Compound  Symmetry  Case  Functional  Remark  Shortest Zr-N distance (among the unstrained crystal's neighbours, at the highest stress) [Å]  Longest Zr-N distance (among the unstrained crystal's neighbours, at the highest stress) [Å]
ZrN  Fm-3m  sheared along [1-10] on (110), cell otherwise free to relax  r²SCAN  past the first instability in r2SCAN  2.17  2.59